First-principles data

According to transition-state theory on HSE06-D3(BJ)//r2SCAN+rVV10 with a CCSD(T) cluster correction, the reaction O-H* + SiH2I2 → O-SiHI2* + H2 (first ligand exchange) on α-cristobalite SiO2(101) with 4.9 single silanols per nm² (1.63 nm² cell) (remark: r2SCAN+rVV10 missed its lab check on barriers) has a lg(r/s⁻¹) per vacant site for reaction from the gas phase at 100 °C and 1 Torr of -13.3, a lg(r/s⁻¹) per vacant site for reaction from the gas phase at 200 °C and 1 Torr of -10.5, a lg(r/s⁻¹) per vacant site for reaction from the gas phase at 300 °C and 1 Torr of -8.7, a lg(r/s⁻¹) per vacant site for reaction from the gas phase at 400 °C and 1 Torr of -7.4, a log10 surface reaction rate constant (s⁻¹, from the adsorbed state, 100 °C) of -10.1 and a log10 surface reaction rate constant (s⁻¹, from the adsorbed state, 200 °C) of -5.5.
According to transition-state theory on r2SCAN+rVV10, the etch step (*Si)GeH3 + HCl(g) → *SiH + GeH3Cl(g) (HCl breaking the last Ge-Si back bond) on (111) surface of silicon with one H atop every top-layer Si atom (surface unit cell of 1.15 nm²) (remark: this method missed its lab check on barriers) has a lg(r/s⁻¹) per free surface site at 25 °C, starting from the gas at a pressure of 1 Torr of -22.2, a lg(r/s⁻¹) per free surface site at 250 °C, starting from the gas at a pressure of 1 Torr of -11.6, a lg(r/s⁻¹) per free surface site at 600 °C, starting from the gas at a pressure of 1 Torr of -5.9 and a log10 k_ads→TS (s⁻¹) at 25 °C, adsorbed state as reactant of -15.2.